AlAs0.5625Sb0.4375/CdS on InP(110)
functional: HSE06+SOC
valence band offset ΔEv (positive if lower in CdS): 1.509 eV
calculated band gap of AlAs0.5625Sb0.4375: 1.565 eV
calculated band gap of CdS: 2.087 eV